Computed values

formula; space group; system; functional; remark; result
SiO2; P41212; cleavage fracture on (001) planes, α-cristobalite structure, cut between atomic planes 0.79 Å apart, with O outermost on both sides, reconstructed in a cell of 4.97 × 9.94 Å; PBEsol on rescaled r²SCAN geometries; "not checked against measurements; may depend on the slab's thickness; the slab may have begun to change phase, so it may depend on the thickness"; relaxed work of separation W_sep for the lowest-energy structure found with r2SCAN (both surfaces combined) 1.34 J/m^2
single Zn adatom at a close-packed step on vicinal Mo(110); -; -; RPBE; the same calculation in r2SCAN+rVV10 missed its lab check on barriers; "Ed on the upper terrace (hop mechanism) 0.182 eV; migration barrier along the step bottom, by hopping 0.283 eV; downhill hopping barrier across the step, from the upper edge 0.337 eV; Ehrlich–Schwoebel barrier for hopping (step-descent saddle energy minus terrace saddle energy) 0.207 eV"
monoclinic ZrO2; P21/c; C on O's site next to Ga on Zr's site, charge -3, on the O site with 4 Zr at 2.15 to 2.27 Å; r2SCAN; such values missed their lab check, which had only other elements; "Zr 3d initial-state CLS (binding-energy scale, perfect-crystal reference) of one atom at a distance of 2.7 Å from the defect centre -1.27 eV; Zr 3d initial-state CLS (binding-energy scale, perfect-crystal reference) of one atom at a distance of 2.8 Å from the defect centre -1.28 eV; Zr 3d initial-state CLS (binding-energy scale, perfect-crystal reference) of one atom at a distance of 2.9 Å from the defect centre -1.04 eV; Zr 3d initial-state CLS (binding-energy scale, perfect-crystal reference) of one atom at a distance of 3.9 Å from the defect centre -0.69 eV"
polar Pca2₁ HfO2 with cation-site fractions of 3.12% Mg and 3.12% Mo; -; stress-free, one quasi-random Hf30MgMoO64 cell, lowest unconstrained path found for polarization reversal in 32 formula units; r²SCAN+rVV10; not checked against measurements; ferroelectric switching barrier 55.2 meV per formula unit
polar Pca2₁ HfO2 with cation-site fractions of 6.25% Sc and 6.25% P; -; stress-free, one quasi-random Hf28Sc2P2O64 cell; PBEsol; -; "εr^S (static, mean) 25.4; static dielectric constant for E ∥ a (long axis), clamped cell 20.4; ε22^S (static) 27.6; clamped static relative permittivity along the polar axis c 28.3"
β-Ga2O3; -; defect pair of S on the O site and Mg on the Ga site, charge 0, spin 1/2, on the O site with 3 Ga at a mean 1.91 Å and the Ga site with 6 O at a mean 2.00 Å, about C1 symmetry, nucleus: O with 3 Ga at 1.86 to 2.03 Å and 1 Mg at 2.14 Å, 2.98 Å from the atom with the most spin; DD-PBE0 on HSE06 geometries; "this charge is never the stable one; the sign means little, as η is near 1"; ¹⁷O CQ 3.14 MHz
reaction HCOOH* → COOH* + H* on Ru(0001) precovered with 1.3 DMBD per nm²; -; 1.59 nm² cell, dmbd: 2,3-dimethylbutadiene; optB88-vdW//rev-vdW-DF2; "the same calculation in rev-vdW-DF2 missed its lab check on clean surfaces' barriers; any barrier to entering the layer is left out"; energy of the activated complex relative to the reactant in the gas phase -0.49 eV
HfO2; Pca21; defect pair of N on the O site and N on the O site, charge +1, spin 1/2, on the O site with 3 Hf at a mean 2.10 Å and the O site with 3 Hf at a mean 2.10 Å, about C1 symmetry, nucleus: O with 4 Hf at 2.14 to 2.25 Å, 3.0 Å from the atom with the most spin; DD-PBE0 on HSE06 geometries; the electron may be partly the host's own; "¹⁷O isotropic hyperfine coupling constant -4.11 MHz; axial component of the ¹⁷O hyperfine tensor, (A∥ − A_iso)/2 -1.26 MHz; ¹⁷O CQ -1.19 MHz; net unpaired spin inside the atomic Voronoi polyhedron 0.008 electrons"
bare AlN(10-10); -; ordered monolayer of the carboxylic acid C9H18O2 (R-COOH → RCOO* + H*, R = octyl, H* on a surface anion), 2.59 molecules per nm², 2 per cell; rev-vdW-DF2; "this kind of calculation missed its lab check; such tilts were far too large"; average chain tilt angle with respect to the surface normal 64 °
a-InGaZnO (In:Ga:Zn = 2:3:1); -; "O atom (bonded to 1 In and 2 Ga; 2.99 Å from the defect) at interstitial H (charge -1; as H on metal; nearest metals In at 1.9 Å, In at 1.9 Å, In at 2.8 Å, Ga at 3.0 Å and Ga at 3.1 Å)"; LAK on r²SCAN geometries; "such values missed their lab check; a learned potential made the glass; usually not the lowest form at this charge; includes a lasting rearrangement of the glass"; C_Q(¹⁷O) 4.35 MHz
H-terminated Ge(110) (one H per surface Ge atom); -; etch step (*Ge)(*GeH)2Ge• + C2F6(g) → (*Ge)(*GeH)2GeF + CF3(CF2)(g) (the dangling bond taking F from C2F6), 1.36 nm² cell; transition-state theory on HSE06-D3(BJ)//r²SCAN+rVV10; "this method missed its lab check on barriers; semilocal DFT tends to lower or remove radicals' barriers"; "log10 of the reaction rate per free site in s⁻¹ from the gas phase at 1 Torr and 25 °C -21.0; log10 of the reaction rate per free site in s⁻¹ from the gas phase at 1 Torr and 250 °C -11.0; log10 of the reaction rate per free site in s⁻¹ from the gas phase at 1 Torr and 600 °C -5.4; log₁₀ of the surface reaction rate constant k (s⁻¹) from the adsorbed state at 25 °C -12.2; log₁₀ of the surface reaction rate constant k (s⁻¹) from the adsorbed state at 250 °C -1.4"
gaseous Nb(O)HEt2; -; name: diethylhydridooxoniobium; G0W0@ωB97X-D3(BJ)//ωB97X-D3(BJ); not checked against measurements; "negative of the energy of occupied level 13 relative to vacuum, counted from the highest, degenerate levels grouped 24.5 eV; negative of the energy of occupied level 14 relative to vacuum, counted from the highest, degenerate levels grouped 26.2 eV"
hafnon (HfSiO4); -; W on the Si site; DD-RSH-CAM; "spin-orbit coupling matters here, and is left out; less sure for a partly filled d or f shell"; "charge-state transition level (2+/+) referenced to the VBM 4.29 eV; charge-state transition level (2+/+) under the CBM 4.60 eV; charge-state transition level (+/0) referenced to the VBM 5.23 eV; charge-state transition level (+/0) under the CBM 3.66 eV; charge-state transition level (0/-) referenced to the VBM 6.51 eV; charge-state transition level (0/-) under the CBM 2.39 eV"
rhombohedral LaAlO3; R-3c; Co on the Al site, in its lowest form at each charge; DD-r²SCAN; not checked against measurements; charge-state transition level (0/-) referenced to the VBM 3.02 eV
elementary step SiH3N(CH3)2* → SiH2N(CH3)2* + H* on TaSi2(10-12) (Si termination) with CH3O pre-adsorbed at 7.9 per nm²; -; 1.53 nm² cell; harmonic transition-state theory on optB88-vdW//rev-vdW-DF2; "the same calculation in rev-vdW-DF2 missed its lab check on clean surfaces' barriers; the surface itself rearranges; the layer rearranges into a lower form than its reference; an adsorbed state may be short-lived; it may split as it lands; the layer has a lower arrangement that the search missed; counts from the reactant's rearranged layer; the top may be too high, as its layer is in a higher form than the reactant's; the search may have missed a lower arrangement of the layer; may include a further rebuilding of the surface; may be too fast, as any rise to the separated fragments isn't counted"; "log10 of the forward rate coefficient in s⁻¹ at 200 °C -5.8; log10 of the forward rate coefficient in s⁻¹ at 300 °C -3.2; log10 of the forward rate coefficient in s⁻¹ at 400 °C -1.3"
reaction [Ge(C2H3O2)(OH)5]²⁻ + C2H4O2 ⇌ [Ge(C2H3O2)2(OH)4]²⁻ + H2O in aqueous solution; -; ligand, in any protonation state: acetate; ωB97M-V/SMD//B3LYP-D4 with no outer waters; not checked against measurements, and ωB97M-V/SMD's mean absolute error on binding constants is 9.3 log units; "common logarithm of the reaction equilibrium constant at 25 °C 3.8; standard reaction Gibbs energy at 25 °C -21.4 kJ mol⁻¹"
a-InGaZnO (In:Ga:Zn = 1:2:1); -; "Zn atom (bonded to 5 O; 2.47 Å from the defect) at interstitial H (charge -1; as a hydroxyl; nearest metals Ga at 2.2 Å, Zn at 2.4 Å, Zn at 2.5 Å, Ga at 2.5 Å and Zn at 2.6 Å)"; LAK on r²SCAN geometries; "such values missed their lab check; a learned potential made the glass; metals trap two of the electrons, and in HSE06 such forms are almost never as stable as charge +1; includes a lasting rearrangement of the glass"; C_Q(⁶⁷Zn) 22.6 MHz
gaseous RuH(C2H5)(PH2)Cp(CO); -; -; ωB97X-D3(BJ); -; permanent dipole moment 4.25 D
β-Si3N4(0001) terminated with 6.0 NH2 and 6.0 NH groups per nm²; -; "reaction N-InMe2* + N2H4 → N-InMe(NHNH2)* + CH4 (co-reactant's ligand exchange; following N-H* + InMe3 → N-InMe2* + CH4; the grafted In is bonded to one N and two NH2 of the surface), 1.50 nm² cell"; HSE06-D3(BJ)//r²SCAN+rVV10; -; "theoretical band gap of the thin slab before the reaction step (surface states included) 4.28 eV; highest occupied level of the slab relative to the vacuum level before the reaction -5.24 eV; energy of the slab's lowest unoccupied state relative to the vacuum level before reaction -0.96 eV; theoretical thin-slab band gap including surface states at the transition state 3.47 eV; theoretical thin-slab band gap including surface states after the reaction and removal of any gaseous product 4.17 eV; highest occupied level of the slab relative to the vacuum level after the reaction and removal of any gaseous product -5.28 eV"
bare Cu(111); -; "C atom (bonded to 3 H and O; one of 3 alike) of intact adsorbed SiPh(OMe)3, coverage 0.67 per nm²"; PBEsol ΔSCF on r²SCAN+rVV10 geometries; not checked against measurements; core-level C 1s binding-energy shift (relative to C bonded to 3 H and O in gaseous SiPh(OMe)3, after adding the adsorbate-free surface's work function) -0.70 eV
non-crystalline HfO2 layer over a non-crystalline In2O3 underlayer; -; "Hf atom (bonded to 5 O at 1.90 to 2.17 Å; 3.1 Å from the defect's centre; 2.3 Å into the amorphous HfO2 from the interface) at an O vacancy with 2 La in place of 2 Hf beside it (charge 0; 1.6 Å into the amorphous HfO2 from the interface) in a stack"; HSE06 ΔSCF; "atoms' shifts narrowly missed their lab check; one small model of the interface; includes a wider rearrangement of the stack; the frozen core made Hf's shifts 21% too large in test molecules"; core-level shift (CLS) of Hf 4f from its mean binding energy inside the pristine (defect-free) amorphous HfO2 -0.22 eV
CO2 on the unpassivated (10-10) face of wurtzite ZnO; -; coverage 0.75 per nm², intact; r²SCAN+rVV10; -; "E_def,surf 1.58 eV; distortion energy of the adsorbate, E_dist,ads 2.50 eV; interaction energy (E_int) of the distorted fragments, adsorbate and surface -5.36 eV; dispersion component of the adsorption energy from the nonlocal correlation functional -0.20 eV; change in vibrational zero-point energy (ZPE) due to adsorption 0.06 eV; harmonic wavenumber of the highest-frequency adsorbate mode 1636 1/cm"
adsorbate-free Ag(111) surface; -; ordered monolayer of the thiol C6HF5S (R-SH → RS* + ½ H2, R = pentafluorophenyl), 3.47 molecules per nm², 2 per cell; r²SCAN+rVV10 on rev-vdW-DF2 geometries; "not checked against measurements; without the metal adatoms that real thiolates bind"; energy change per molecule on reaction of the gas with the uncoated surface (negative if energy is released) -1.31 eV
2H-WSe2; P63/mmc; defect pair of Nb on the W site and N on the Se site, 2H polytype, at the measured lattice, charge -1, Cs symmetry, local vibrational mode: the 3rd highest of 3; HSE06; -; harmonic frequency 568 1/cm
corundum (Al2O3); -; defect pair of Ge on the Al site and F on the O site, charge -1, spin 1/2, about C1 symmetry, nucleus: Al with 6 O at 1.87 to 2.03 Å, 3.03 Å from the atom with the most spin; PBEsol on HSE06 geometries; this charge is never the stable one; "²⁷Al quadrupolar coupling constant 2.98 MHz; net unpaired spin inside the atomic Voronoi polyhedron 0.048 electrons"
wurtzite GaN; P63mc; P on N's site next to interstitial F, net spin 1 μB at charge 0 and 0 μB at charge -1; HSE06; "one charge is never the lowest (negative U); such values missed their lab check"; "Franck–Condon energy EFC in final charge state 0, from the ground-state geometry of initial charge state -1 0.70 eV; S (q = 0, from the q = -1 geometry) 18; effective phonon energy ħΩ in charge state 0, along the 0/-1 configuration coordinate 33 meV; Franck–Condon energy EFC in final charge state -1, from the ground-state geometry of initial charge state 0 0.98 eV; S (q = -1, from the q = 0 geometry) 23; effective phonon energy ħΩ in charge state -1, along the 0/-1 configuration coordinate 39 meV"
isolated Ni adatom at the B-type step (triangular microfacet) on Au(111); -; -; r²SCAN+rVV10; the adatom is metastable, as it's lower once it enters or rearranges the surface; "minimum Au distance at the step's foot 2.45 Å; adatom Bader charge at the step's foot 0.43 e; Hirshfeld local magnetic moment magnitude at the bottom of the step 1.01 μB"
H2O/2OH defect from one additional water molecule in amorphous In-Ga-Zn-O (cation composition 1:1:2); -; at a site beside a void where it rests at charge 0 as two hydroxyls, with O bonded to Zn at 2.06 Å, Zn at 2.08 Å, In at 2.18 Å, and O bonded to Ga at 1.90 Å, Zn at 2.07 Å, Fermi level at the conduction band minimum, against water vapour; HSE06 (relaxed in HSE06); "a learned potential made the glass; not checked against measurements, and a related check on crystals missed; without dispersion; one site in one model"; charged-state formation energy (q = 0) -1.47 eV
hydroxylated (111)-oriented slab of bixbyite Y2O3 with 3.1 bridged OH groups per nm²; -; "surface Y atom (bonded to 5 O, and to O of the adsorbate; 1.2 Å below the adsorbate-free surface's top heavy atom) beside the adsorbed product of the step OH* + CF3COOH → O2CCF3* + H2O, coverage 0.52 per nm²"; PBEsol ΔSCF on r²SCAN+rVV10 geometries; "its lab check passed, but had no case like this; its calibration, in a metal, may not carry over; the product may have lower forms; less sure for a transition metal in a compound"; binding energy Eb of the yttrium 3d5/2 level with respect to the vacuum level of the surface without adsorbates (calibrated to one measured line) 160.47 eV
dissociation of adsorbed CoH(PF3)4 into adsorbed CoH(PF3)3 and PF3 on Si-terminated CoSi2(111) with 8.1 preadsorbed H atoms per nm²; -; 1.49 nm² cell; optB88-vdW//rev-vdW-DF2; "the same calculation in rev-vdW-DF2 missed its lab check on clean surfaces' barriers; the layer has a lower arrangement that the search missed; only an estimate, as no saddle converged"; "forward activation barrier from the adsorbed reactant 1.61 eV; energy of the activated complex relative to the reactant in the gas phase 0.58 eV; ETS(covered) − ETS(clean), both relative to the gas phase -0.22 eV"
the aqueous cleavage of the Si-O bond of SiF3-OSi(OH)3 (a cluster model of SiO2) by water; -; 6 further explicit waters, in pure water, associative path; B3LYP-D4/C-PCM; this method missed its lab check; free energy difference at 25 °C between the two points that fix the ωB97M-V barrier (upper minus lower) 33.8 kJ mol⁻¹
H-passivated diamond(111) surface, with every outermost C atom capped by one H; -; ordered monolayer of the alkyne C14H26 (C-H* + R-C≡CH → C-CH=CHR*, R = dodecyl); rev-vdW-DF2; this kind of calculation missed its lab check; most stable coverage by energy per molecule (among 3.65, 4.56 and 5.21) 4.56 molecules/nm²